First-principles data

Task: estimate the LAK on r²SCAN geometries result for a Ga atom (bonded to 4 O; 3.02 Å from the defect) at interstitial H (charge +1; as a hydroxyl; nearest metals In at 2.6 Å, Ga at 2.7 Å, Zn at 2.7 Å, Zn at 2.8 Å and Ga at 3.0 Å) in amorphous InGaZnO4 (remark: such values missed their lab check; a learned potential made the glass).
Answer: ⁷¹Ga QCC (C_Q) 24.2 MHz